Calculated properties

At the r2SCAN+rVV10 level, a surface F atom (bonded to Hf, and to Zr of the adsorbate; 0.1 Å below the adsorbate-free surface's top heavy atom) beside intact adsorbed ZrCl4 on F-terminated m-HfO2(-111) (18.3 F nm⁻²) (θ = 0.76 nm⁻²) (remark: the surface is metastable, as it has a lower form; partly dissociated, with a bond stretched by over 18%) shows a bonded F–Hf distance of 2.03 Å and a F–Zr(ads) bond length of 2.17 Å.